{"formula": "Sc4InGeC2", "sg": "P-6m2", "case": "neutral Ge interstitial, 32-atom cell, from the pure elements", "xc": "SCAN+rVV10", "remark": "doubtful: it includes the strain energy of another functional's geometry", "defect formation enthalpy ΔHf [eV]": 1.2}